{"compound": "the gas-phase addition OsO4 + BH3 → OsH(O)3(BH2O)", "method": "PBE0-D3(BJ)//ωB97X-D3(BJ)", "remark": "not checked against measurements; DFT didn't confirm the whole path", "298 K enthalpy of the transition structure for elementary step 2 of 2 on the singlet PES relative to infinitely separated reactants [kJ mol⁻¹]": -18.4}
{"compound": "gas-phase ligand exchange Ni(CH2CHCH2)Cp + SiH3N(CH3)2 → Ni(N(CH3)2)Cp + SiH3CH2CHCH2", "method": "ωB97M-V//ωB97X-D3(BJ)", "remark": "not checked against measurements; spin-contaminated; part of the path wasn't followed, so the barrier may be higher", "enthalpy of activation at 298 K measured from the separated reactants along the singlet path [kJ mol⁻¹]": 126.7}
{"compound": "the gas-phase ligand exchange SiH2Cl2 + Al(N(CH3)2)3 → SiHCl2N(CH3)2 + AlH(N(CH3)2)2", "method": "PBE0-D3(BJ)//ωB97X-D3(BJ)", "remark": "not checked against measurements; a lower saddle may exist", "298 K enthalpy of the transition structure for elementary step 2 of 2 on the singlet PES relative to infinitely separated reactants [kJ mol⁻¹]": -24.2}
{"compound": "ligand-exchange pathway from RuCl2(CO)3 + BH3 to RuHCl(CO)3 + BH2Cl in the gas phase", "method": "r2SCAN-D4//ωB97X-D3(BJ)", "remark": "not checked against measurements", "298 K enthalpy of the transition structure for elementary step 2 of 2 on the singlet PES relative to infinitely separated reactants [kJ mol⁻¹]": -94.6}
{"compound": "O-atom transfer Co(CO)2(NO)(g) + N2O(g) → CoO(CO)2(NO)(g) + N2(g)", "method": "r2SCAN-D4//ωB97X-D3(BJ)", "remark": "the same calculation in ωB97M-V missed its lab check on activation energies; spin-contaminated; a lower saddle may exist; one step's saddle wasn't found in DFT", "enthalpy of the transition state at 298 K relative to the separated reactants for step 1 of 2 on the triplet pathway [kJ mol⁻¹]": 118.9}
{"compound": "ligand-exchange pathway from Pt(CH2CHCH2)2 + AlCl3 to Pt(CH2CHCH2)Cl + Al(CH2CHCH2)Cl2 in the gas phase", "method": "PBE0-D3(BJ)//ωB97X-D3(BJ)", "remark": "not checked against measurements", "298 K enthalpy of the transition structure for elementary step 1 of 2 on the singlet PES relative to infinitely separated reactants [kJ mol⁻¹]": -41.8}
{"compound": "the gas-phase ligand exchange IrF6 + BH3 → IrHF5 + BH2F", "method": "PW6B95-D3(BJ)//ωB97X-D3(BJ)", "remark": "not checked against measurements; DFT didn't confirm the whole path; strong spin-orbit coupling is left out", "transition-state enthalpy at 298 K (relative to the separated reactants, quartet path, step 2 of 2) [kJ/mol]": -44.2}
{"compound": "gas-phase silylation reaction WO2Cl2 + Si2H6 → WO2(SiH3)Cl + SiH3Cl", "method": "ωB97M-V//ωB97X-D3(BJ)", "remark": "not checked against measurements; DFT didn't confirm the whole path; part of the path wasn't followed, so the barrier may be higher", "enthalpy of activation at 298 K measured from the separated reactants along the singlet path [kJ mol⁻¹]": 128.5}
{"compound": "gas-phase oxidative addition Ru(C2H5)Cp(CO) + CH4 → RuH(C2H5)(CH3)Cp(CO)", "method": "ωB97M-V//ωB97X-D3(BJ)", "remark": "this method missed its lab check on activation energies; a lower saddle may exist", "298 K enthalpy of the transition structure for elementary step 1 of 2 on the singlet PES relative to infinitely separated reactants [kJ mol⁻¹]": 58.2}
{"compound": "ligand-exchange pathway from VCl4 + Al(CH3)3 to V(CH3)Cl3 + Al(CH3)2Cl in the gas phase", "method": "ωB97M-V//ωB97X-D3(BJ)", "remark": "not checked against measurements; part of the path wasn't followed, so the barrier may be higher", "transition-state enthalpy at 298 K (relative to the separated reactants, doublet path) [kJ/mol]": -17.6}
{"compound": "gas-phase ligand exchange Ir(acac)(CO)2 + Si2H6 → IrH(CO)2 + CH3C(O)CHC(CH3)OSiH2SiH3", "system": "acac: acetylacetonate", "method": "PW6B95-D3(BJ)//ωB97X-D3(BJ)", "remark": "not checked against measurements", "298 K enthalpy of the transition structure for elementary step 1 of 2 on the singlet PES relative to infinitely separated reactants [kJ mol⁻¹]": 70.0}
{"compound": "gas-phase silylation Pt(CH3)2(cod) + Si2H6 → Pt(SiH3)(CH3)(cod) + SiH3CH3", "system": "cod: 1,5-cyclooctadiene", "method": "r2SCAN-D4//ωB97X-D3(BJ)", "remark": "not checked against measurements", "298 K enthalpy of the transition structure for elementary step 1 of 2 on the singlet PES relative to infinitely separated reactants [kJ mol⁻¹]": 74.1}
{"compound": "gas-phase silylation reaction RhCl(PF3)2 + SiH2Cl2 → Rh(SiHCl2)(PF3)2 + HCl", "method": "PBE0-D3(BJ)//ωB97X-D3(BJ)", "remark": "not checked against measurements", "298 K enthalpy of the transition structure for elementary step 1 of 2 on the singlet PES relative to infinitely separated reactants [kJ mol⁻¹]": -90.8}
{"compound": "the gas-phase ligand exchange Mo(CH2CHCH2)Cp(CO)2 + AlH3 → MoH(CH2CHCH2)(CO)2 + AlH2Cp", "method": "PW6B95-D3(BJ)//ωB97X-D3(BJ)", "remark": "not checked against measurements", "298 K enthalpy of the transition structure for elementary step 1 of 2 on the singlet PES relative to infinitely separated reactants [kJ mol⁻¹]": 41.5}
{"compound": "gas-phase oxygen transfer CoCp(CO) + N2O → CoOCp(CO) + N2", "method": "r2SCAN-D4//ωB97X-D3(BJ)", "remark": "the same calculation in ωB97M-V missed its lab check on activation energies; part of the path wasn't followed, so the barrier may be higher", "enthalpy of the transition state at 298 K relative to the separated reactants for step 1 of 2 on the triplet pathway [kJ mol⁻¹]": 53.1}
{"compound": "ligand-exchange pathway from RhCl3 + BH3 to RhHCl2 + BH2Cl in the gas phase", "method": "ωB97M-V//ωB97X-D3(BJ)", "remark": "not checked against measurements; a ground state's spin is unsure; part of the path wasn't followed, so the barrier may be higher", "298 K enthalpy of the transition structure for elementary step 2 of 2 on the singlet PES relative to infinitely separated reactants [kJ mol⁻¹]": -128.4}
{"compound": "gas-phase N2H4 activation by RhCl(CO) through oxidative addition to yield Rh(NH2)2Cl(CO)", "method": "r2SCAN-D4//ωB97X-D3(BJ)", "remark": "the same calculation in ωB97M-V missed its lab check on activation energies; part of the path wasn't followed, so the barrier may be higher; a far lower saddle may exist", "transition-state enthalpy at 298 K (relative to the separated reactants, triplet path) [kJ/mol]": 1.1}
{"compound": "gas-phase SiH2Cl2 activation by CuCl through oxidative addition to yield CuH(SiHCl2)Cl", "method": "r2SCAN-D4//ωB97X-D3(BJ)", "remark": "the same calculation in ωB97M-V missed its lab check on activation energies; part of the path wasn't followed, so the barrier may be higher", "transition-state enthalpy at 298 K (relative to the separated reactants, triplet path) [kJ/mol]": 178.4}
{"compound": "the gas-phase oxidative addition RhCl(CO)2 + H2 → RhH2Cl(CO)2", "method": "r2SCAN-D4//ωB97X-D3(BJ)", "remark": "the same calculation in ωB97M-V missed its lab check on activation energies", "298 K enthalpy of the transition structure for elementary step 2 of 2 on the singlet PES relative to infinitely separated reactants [kJ mol⁻¹]": -29.7}
{"compound": "gas-phase oxidative addition Rh(C2H4)Cp + H2 → RhH2(C2H4)Cp", "method": "PW6B95-D3(BJ)//ωB97X-D3(BJ)", "remark": "the same calculation in ωB97M-V missed its lab check on activation energies", "298 K enthalpy of the transition structure for elementary step 2 of 2 on the singlet PES relative to infinitely separated reactants [kJ mol⁻¹]": -58.4}
{"compound": "gas-phase protolysis Pt(MeCp)(CH3)3 + HCOOH → Pt(HCOO)(MeCp)(CH3)2 + CH4", "method": "r2SCAN-D4//ωB97X-D3(BJ)", "remark": "the same calculation in ωB97M-V missed its lab check on activation energies", "298 K enthalpy of the transition structure for elementary step 2 of 2 on the singlet PES relative to infinitely separated reactants [kJ mol⁻¹]": 124.8}
{"compound": "ligand-exchange pathway from MoO2Br2 + BCl3 to MoO2BrCl + BBrCl2 in the gas phase", "method": "CCSD(T)//ωB97X-D3(BJ)", "remark": "not checked against measurements; its basis overbinds saddles with such heavy atoms, so the barrier is probably too low", "298 K enthalpy of the transition structure for elementary step 1 of 2 on the singlet PES relative to infinitely separated reactants [kJ mol⁻¹]": 32.7}
{"compound": "addition MoO2I2(g) + HCHO(g) → Mo(HCOO)(OH)I2(g)", "method": "PBE0-D3(BJ)//ωB97X-D3(BJ)", "remark": "not checked against measurements", "298 K enthalpy of the transition structure for elementary step 2 of 2 on the singlet PES relative to infinitely separated reactants [kJ mol⁻¹]": 185.0}
{"compound": "gas-phase ligand exchange Pt(CH3)3Cp + AlH3 → PtH(CH3)2Cp + AlH2(CH3)", "method": "PW6B95-D3(BJ)//ωB97X-D3(BJ)", "remark": "not checked against measurements", "298 K enthalpy of the transition structure for elementary step 1 of 2 on the singlet PES relative to infinitely separated reactants [kJ mol⁻¹]": 24.1}